Computed values

Task: estimate the r2SCAN result for BaBAsO5 (P3121).
Answer: calculated minimum direct band gap 4.50 eV